We ran DFT (r2SCAN) on HfCuCsS3 in P21/m, no. 11 and found that its rigidity modulus is 24 GPa and its modulus of elasticity is 60 GPa.

When PtNi4Co3 in Pmmm, no. 47 is calculated with DFT (r2SCAN), the rigidity modulus is 101 GPa and the modulus of elasticity is 263 GPa.

When Ni2FeAc in R-3m, no. 166 is calculated with DFT-PBEsol, the rigidity modulus is 39 GPa and the modulus of elasticity is 102 GPa.

We ran DFT (r2SCAN) on rhombohedral In2O3 and found that its rigidity modulus is 68 GPa and its modulus of elasticity is 182 GPa. Measurements on In2O3 (phase not stated) find a Young's modulus of 160.03 GPa (film, 298 K, crystallised by plasma bombardment at -800 V bias, on glass, 30 nm indentation depth, nanoindentation).

When ZnLu2S4 in Fd-3m, no. 227 is calculated with DFT (r2SCAN), the rigidity modulus is 35 GPa and the modulus of elasticity is 92 GPa.

We ran DFT (r2SCAN) on Au3NiLa4 in Pmm2, no. 25 and found that its rigidity modulus is 15 GPa and its modulus of elasticity is 41 GPa.

We ran DFT (r2SCAN) on Ba2CrRuO6 in R-3m and found that its rigidity modulus is 57 GPa and its modulus of elasticity is 147 GPa.

When Nb3MnC in Cm is calculated with DFT (r2SCAN), the rigidity modulus is 61 GPa and the modulus of elasticity is 161 GPa.